1. LiNbP2 in R-3m: PET-MAD-S 1.6 (machine-learned potential) VRH shear modulus G 33.12 GPa, Young's modulus (Voigt–Reuss–Hill average) 85.20 GPa, C11 127.1 GPa, C12 19.66 GPa, C13 54.78 GPa, C33 85.95 GPa
2. WPdGe2 in P2_1: PBE density of states within about 0.2 eV of the Fermi energy 0.330 states/eV per atom